First-principles data

Crystal  Space group  Case  Theory  Calculated minimum direct energy gap [eV]
SrCuSb  #194  no spin  r2SCAN+rVV10  0.77
Sc2HfO5  Cmcm  -  HSE06  6.69